With r2SCANh, we obtain for orthorhombic CaHfO3 (space group Pnma) a total magnetic moment per atom of 0.0 μB per atom.
With r²SCAN, we obtain for vacancy-ordered double perovskite caesium hexachloroplatinate a total magnetic moment per atom of 0.0 μB per atom.
With GGA-PBE, we obtain for PbO2 (space group P-62m) a total magnetic moment per atom of 0.0 μB per atom.
With r2SCAN+rVV10, we obtain for MgAl2S4 (magnesium thioaluminate) (space group No. 160) a total magnetic moment per atom of 0.0 μB per atom.